According to RPBE//rev-vdW-DF2, the reaction cyclo[CH2CH2CH2CH2CH2CH2]* → cyclo[CH2CH2CH2CH2CH2CH]* + H* on Ni(111) (remark: not checked against measurements) has a reaction energy (each species adsorbed separately) of 0.69 eV.
At the r2SCAN level, O at the Σ7 (321)[-111] symmetric tilt grain boundary in bcc W (1.06 solute atoms per nm²) (remark: this method missed its lab check) shows a segregation energy from its most stable site in bulk W (negative if bound) (most stable site) of -3.05 eV.
According to ωB97M-V//PBE0-D3(BJ), the gas-phase reaction Mo(NMe2)4 + H2O → Mo(NMe2)3(OH) + HNMe2 (remark: not checked against measurements) has a reaction enthalpy at 298 K of -7.4 kJ/mol, a Gibbs energy of reaction at 298 K and 1 bar of -20 kJ/mol, a Gibbs energy of reaction at 500 K and 1 bar of -29 kJ/mol and a Gibbs energy of reaction at 700 K and 1 bar of -39 kJ/mol.
At the r2SCAN-D4//ωB97X-D3(BJ) level, gaseous GaHI2 (name: hydridodiiodogallium) (remark: this method's mean absolute error is over its lab check's limit) shows a vertical ionization energy of 9.19 eV.
At the LDA level, perovskite BaTiO₃ with 7 Ti replaced by Hf in a supercell of 8 formula units (one quasi-random cell, stress-free, space group P4/m, pseudocubic axes a ≤ b ≤ c) (remark: the same calculation in r2SCAN+rVV10 missed its lab check; its symmetry isn't settled) shows a soft-mode frequency along a of 74 cm-1, a soft-mode frequency along b of 74 cm-1, a soft-mode frequency along c of 72 cm-1, a soft-mode share of the ionic permittivity along a of 0.61, a soft-mode share of the ionic permittivity along b of 0.61 and a soft-mode share of the ionic permittivity along c of 0.62.
At the r2SCAN + Boltzmann transport level, CaRh2Ge2 (I4/mmm) (remark: this method missed its lab check) shows a phonon-limited resistivity at 295 K (along a) of 16.8 μΩ cm, a phonon-limited resistivity at 295 K (along c) of 8.78 μΩ cm and a phonon-limited resistivity at 295 K (averaged over directions) of 12.9 μΩ cm.
According to r2SCAN+rVV10, Y dopant on the Hf site at the 180° (010) domain wall in orthorhombic Pca2_1 Hf₀.₅Zr₀.₅O₂ (with the tetragonal pattern kept and the polar layers in register, cations ordered in planes that alternate along c, at -2% biaxial strain across the polar axis, charge -1, defect at (0, 0, 0) of the non-polar parent's cell, one defect per 53 Å² of wall, wall moving with oxygen staying in its cation tetrahedron) (remark: not checked against measurements; the periodic cell distorts the wall's potential step; a lower state, in which the wall leaves or distant rows reverse, isn't counted; corrected for a drift in the clean cell's energy; uncorrected for its images' field, which can attract the wall) has a barrier for the wall to step through the defect (easier direction) of 0.060 eV and a barrier for the wall to step through the defect (harder direction) of 0.326 eV.
At the ωB97M(2)//PBE0-D3(BJ) level, the gas-phase reaction Y(SiH3)Cl2 → YCl2 + SiH3 (remark: not checked against measurements) shows a bond dissociation enthalpy at 298 K of 230.6 kJ/mol.
According to rev-vdW-DF2, the reaction Ti(N(CH3)2)4* → Ti(CH3NCH2)(N(CH3)2)3* + H* on Al-terminated γ-TiAl(110) (remark: this method missed its lab check; DFT didn't follow the whole path) has an activation barrier from the adsorbed reactant of 1.19 eV and an energy of the transition state relative to the gas-phase reactant of -0.39 eV.
According to CCSD(T)//ωB97X-D3(BJ), the gas-phase oxidative addition of HCl to Pt(CH₃)₂(CO)₂ to form PtH(CH₃)₂Cl(CO)₂ (remark: the same calculation in ωB97M-V missed its lab check on transition metals' reaction enthalpies; the path may end in a higher isomer of the product) has a reaction enthalpy at 298 K of 13.5 kJ/mol.
At the rev-vdW-DF2 on r2SCAN+rVV10 geometries level, lone cobalt atom on a free-standing one-layer 1H-WSe₂ membrane with a small pore of two neighbouring missing Se columns (remark: the same calculation in r2SCAN+rVV10 missed its lab check) shows a binding energy (at its deepest site, against the free atom, positive if bound) of 4.09 eV, an energy relative to the free atom (at the transition state for passing through) of -3.57 eV, an energy relative to an adatom on the pristine sheet (at its deepest site) of -2.02 eV and an energy relative to an adatom on the pristine sheet (at the transition state for passing through) of -1.50 eV.
According to r2SCAN, a W(Hf) center in monoclinic ordered Hf₀.₅Zr₀.₅O₂ (#7) (net spin 1 μB at charge +1 and 2 μB at charge 0) (remark: such barriers missed their lab check, and real ones can be far lower) has a classical capture barrier from the configuration-coordinate curves (electron capture at charge +1) of 0.24 eV and a Marcus capture barrier (electron capture at charge +1) of 0.21 eV.
At the r2SCAN+rVV10 level, an F atom (bonded to Si of the surface) of reacted CF3 (split into CF2 (on Co and Si) and F (on Si)) on clean Si-Co-Si trilayer-terminated CoSi₂(111) (coverage 0.91 per nm²) (remark: other products may be lower) shows a bond length F-Si (to the surface) of 1.60 Å and a height above the adsorbate-free surface's top heavy atom of 1.5 Å.
According to r2SCAN-D4//ωB97X-D3(BJ), the gas-phase dissociative ionization e⁻ + HfCl4(py) → HfCl3(py) + Cl⁺ + 2 e⁻ (py: pyridine) (remark: not checked against measurements) has a thermochemical threshold energy at 0 K of 17.54 eV.
According to HSE06-D3//r2SCAN+rVV10, SiMe2Cl2 adsorbed on hydroxylated monoclinic HfO2(-111), with 2.3 terminal OH and 2.3 bridging OH per nm² (coverage 0.76 per nm², intact) (remark: not checked against measurements; partly dissociated, with a bond stretched by over 18%; at best metastable, as a reacted form is lower in r2SCAN+rVV10) has an adsorption energy (negative if bound) of -1.35 eV.
According to r2SCAN+rVV10, an adatom of K on free-standing monolayer phosphorene has a most stable charge with Fermi level in mid gap of 1 e.